Calculations on GdP7 in P2_1/c with r²SCAN yield an average gadolinium spin moment with its induced spin polarisation included of 7 μB.